We ran r2SCAN on Ca3PdAg8 (space group R3m) and found that its volume is 20.6 Å³/atom.